Calculated properties

r2SCAN run on orthorhombic ordered SrIn0.25Ga0.75 in #25 finished: bulk modulus B0 = 31 GPa
r2SCAN run on cubic Ag7Mn in #225 finished: bulk modulus B0 = 101 GPa
r2SCAN run on tetragonal Au4Ag3Pd in #139 finished: bulk modulus B0 = 136 GPa
r²SCAN+rVV10 run on tetragonal SnCdTl2Te4 in #121 finished: bulk modulus B0 = 27 GPa
r²SCAN+rVV10 run on Ba3Sr3Sb4As2 in P-62m finished: bulk modulus B0 = 36 GPa
r2SCAN run on hexagonal ordered MnAs0.5P0.5 in #187 finished: bulk modulus B0 = 74 GPa
r2SCAN run on ScOs3B4 in Cmcm finished: bulk modulus B0 = 307 GPa
r2SCAN run on tetragonal Ir2BaBP in #107 finished: bulk modulus B0 = 109 GPa
r2SCAN run on orthorhombic MnTiB3 in #63 finished: bulk modulus B0 = 240 GPa
r2SCAN run on monoclinic Ca3P2F in #15 finished: bulk modulus B0 = 46 GPa
r2SCAN run on monoclinic Al2Ba2Si3 in #12 finished: bulk modulus B0 = 47 GPa
r2SCAN run on hexagonal InPtNd in #189 finished: bulk modulus B0 = 102 GPa
r2SCAN run on orthorhombic Rh4Sc2GeSi in #38 finished: bulk modulus B0 = 174 GPa
r2SCAN run on Sr2LaCu2GaO7 in Ima2 finished: bulk modulus B0 = 125 GPa
r2SCAN run on tetragonal PtFeNb14 in #123 finished: bulk modulus B0 = 182 GPa
r2SCAN run on monoclinic Na3Cu(NO3)(P2O7)·3H2O in #11 finished: bulk modulus B0 = 33 GPa
r²SCAN+U run on monoclinic MnP3O9 in #9 finished: bulk modulus B0 = 49 GPa
r²SCAN+U run on Co2V2O7 in P21/c finished: bulk modulus B0 = 109 GPa
r²SCAN+rVV10 run on monoclinic Al2Sr3As4 in #15 finished: bulk modulus B0 = 51 GPa
r2SCAN run on monoclinic BiRhY4 in #11 finished: bulk modulus B0 = 54 GPa
r2SCAN run on rhombohedral Y2CS in #166 finished: bulk modulus B0 = 110 GPa
r2SCAN run on HoCoSn in Pnma finished: bulk modulus B0 = 80 GPa
r2SCAN run on CuMg14ZnO16 in Pmmm finished: bulk modulus B0 = 169 GPa
r2SCAN run on MgTi2NiIr2Al2 in P-4m2 finished: bulk modulus B0 = 181 GPa
r2SCAN run on Ru2GaGe in Fm-3m finished: bulk modulus B0 = 232 GPa
r2SCAN run on tetragonal Pd2W in #139 finished: bulk modulus B0 = 227 GPa
r2SCAN run on triclinic Pt2PbO4 in #2 finished: bulk modulus B0 = 105 GPa
r²SCAN+U+rVV10 run on trigonal Mn2CdBr6 in #162 finished: bulk modulus B0 = 22 GPa
r2SCAN run on MnFeAlSi in Pmmm finished: bulk modulus B0 = 146 GPa
r²SCAN+U+rVV10 run on trigonal VZrI6 in #162 finished: bulk modulus B0 = 13 GPa
r2SCAN run on cubic Ir2Sc2O7 in #227 finished: bulk modulus B0 = 228 GPa
r2SCAN run on rhombohedral GaLiGeO4 in #148 finished: bulk modulus B0 = 82 GPa